Seᵢ diffusion in wurtzite MgSe in P6₃mc, No. 186 (path: the easiest) was studied in r²SCAN+rVV10 on a learned potential's paths, where its migration barrier equals 0.48 eV.
Within r²SCAN on a learned potential's paths, Oᵢ diffusion in cubic antiperovskite Ca₃GeO (ion charge: -2, path: the easiest) is found to have a migration barrier of 0.43 eV.
Within RPA+ on HSE06's orbitals, diffusion of Al-site Si via Al vacancies in zinc blende AlAs (doubly negative) (remark: this method missed its lab check) is found to have an activation energy for 3D migration of 2.43 eV.
Within CCSD(T) embedded in RPA+, Mnᵢ diffusion in anatase TiO₂ (triply positive, unpaired electrons: 4) (remark: this method missed its lab check) is found to have an activation energy for 3D migration of 1.02 eV.
Coᵢ diffusion in rock salt MgO (singly positive, unpaired electrons: 2) was studied in r2SCAN, where its migration barrier for 3D diffusion equals 0.28 eV.
Sᵢ diffusion in hexagonal BN (net charge 0) was studied in r2SCAN (remark: this method missed its lab check), where its migration barrier in the (0 0 1) plane equals 0.11 eV.
Snᵢ diffusion in rutile GeO₂ (net charge +4) was studied in HSE06, where its [0 1 0] migration barrier equals 2.33 eV.
Nᵢ diffusion in wurtzite BeO (singly negative) was studied in RPA+ on HSE06's orbitals (remark: this method missed its lab check), where its activation energy for 3D migration equals 1.73 eV.
Within r2SCAN, Brᵢ diffusion in 3C-SiC (singly positive) (remark: r2SCAN's barrier changed by -0.31 eV from the smaller supercell to the larger, so it may not be converged in the cell's size; In r2SCAN a form with the displaced host atom further from the guest, or the host further rearranged, lies up to 0.4 eV below the lowest compact form) is found to have a migration barrier for 3D diffusion of 1.43 eV.
Within RPA+ on HSE06's orbitals, Brᵢ diffusion in wurtzite GaN (singly negative) (remark: this method missed its lab check) is found to have an activation energy for 3D migration of 1.48 eV.
Nᵢ diffusion in tetragonal ZrO₂ (triply positive) was studied in r2SCAN (remark: The lowest form's or the saddle's largest moves, in the smaller cell and then in HSE06, add up to over 0.8 Å, so HSE06's value is less sure), where its migration barrier for 3D diffusion equals 0.93 eV.
Interstitial vanadium diffusion in diamond-cubic Si (doubly positive, unpaired electrons: 3) was studied in RPA+ on r²SCAN's orbitals, where its activation energy for 3D migration equals 1.64 eV.
Within RPA+ on HSE06's orbitals, Snᵢ diffusion in zinc blende ZnTe (net charge 0) (remark: this method missed its lab check) is found to have an activation energy for 3D migration of 0.41 eV.
Within r²SCAN on a learned potential's paths, V_Al migration in Ti₃AlC₂ MAX phase (path: the easiest) is found to have a migration barrier of 0.93 eV.
Nᵢ diffusion in zinc blende CdTe (net charge 0, unpaired electrons: 1) was studied in r2SCAN (remark: The search reached its limit of time before it had tried every likely hop, so a lower path is likelier than usual; this method missed its lab check), where its activation energy for 3D migration equals 0.88 eV.
Nᵢ diffusion in hcp Co was studied in r2SCAN (remark: In r2SCAN this host's supercell distorts by itself, as its close-packed layers shift by about 0.02 Å into pairs, which gains about 0.3 eV), where its migration barrier in the (0 0 1) plane equals 1.35 eV and its upper bound to the energy barrier for migration in three dimensions equals 1.52 eV.
Ca migration by the vacancy mechanism in CaCuO2 in P4/mmm (charge: 2, path: the easiest) was studied in r²SCAN on a learned potential's paths, where its migration barrier equals 1.47 eV.
Within r²SCAN+U on a learned potential's paths, Pr migration by the vacancy mechanism in PrCrTeO6 in P-31c (charge: 3, path: the easiest) is found to have a migration barrier of 3.76 eV.
Znᵢ diffusion in θ-Al₂O₃ (net charge 0) was studied in r2SCAN (remark: this method missed its lab check), where its [0 1 0] migration barrier equals 0.48 eV.
Cuᵢ diffusion in zinc blende ZnSe (singly positive) was studied in r2SCAN (remark: this method missed its lab check), where its activation energy for 3D migration equals 0.29 eV.
V_Ba migration in rock salt BaO (doubly negative) was studied in RPA+ on HSE06's orbitals (remark: not checked against measurements), where its activation energy for one nearest-neighbor hop (3.92 Å) equals 1.45 eV.
Zrᵢ diffusion in rhombohedral LaAlO₃ (doubly positive, unpaired electrons: 2) was studied in HSE06 (remark: In HSE06 the form with 0 unpaired electrons is 0.20 eV lower, and its own barrier is 2.22 eV), where its migration barrier for 3D diffusion equals 1.67 eV.
Within HSE06, Ru migration by the interstitial mechanism in MoS2 in P63/mmc (bulk 2H, charge 0) (remark: At the highest saddle the closed shell isn't the lowest electronic state; If the spin changes on the way, to 2 unpaired electrons, the barrier in r2SCAN could be as low as 0.87 eV; If the spin changes on the way, to 2 unpaired electrons, the barrier in HSE06 could be as low as 0.78 eV) is found to have a migration barrier in the (0 0 1) plane of 1.23 eV.
Cl migration by the interstitial mechanism in SnO2 (rutile, charge -1) was studied in r2SCAN (remark: this method missed its lab check), where its [0 0 1] migration barrier equals 0.20 eV.
Sᵢ diffusion in orthorhombic Si₂N₂O (doubly negative) was studied in HSE06, where its [0 0 1] migration barrier equals 0.95 eV.
Diffusion of C-site Ge via C vacancies in diamond-cubic C (doubly negative) was studied in HSE06, where its migration barrier for 3D diffusion equals 8.47 eV and its highest transition-state energy among solute hops equals 8.47 eV.
Within RPA+ on r²SCAN's orbitals, diffusion of O-site S via O vacancies in α-quartz SiO₂ (net charge 0) (remark: At the highest saddle the closed shell isn't the lowest electronic state; this method missed its lab check) is found to have a [0 0 1] migration barrier of 5.03 eV.
Sbᵢ diffusion in diamond-cubic Ge (singly positive) was studied in HSE06, where its activation energy for 3D migration equals 0.91 eV.
Fe migration by the interstitial mechanism in Sc2O3 (bixbyite, charge +1, unpaired electrons: 3) was studied in HSE06 (remark: this method missed its lab check), where its activation energy for 3D migration equals 1.36 eV.
Ag migration by the interstitial mechanism in Si3N4 (β-phase, charge +1) was studied in r2SCAN (remark: this method missed its lab check), where its [0 0 1] migration barrier equals 0.07 eV.
Within RPA+ on HSE06's orbitals, La migration by the interstitial mechanism in ZnS (zinc-blende, charge +3) (remark: this method missed its lab check) is found to have an activation energy for 3D migration of 0.96 eV.
Within HSE06, diffusion of Hf-site La via Hf vacancies in monoclinic HfO₂ (net charge -5) (remark: this method missed its lab check) is found to have a [0 0 1] migration barrier of 3.00 eV.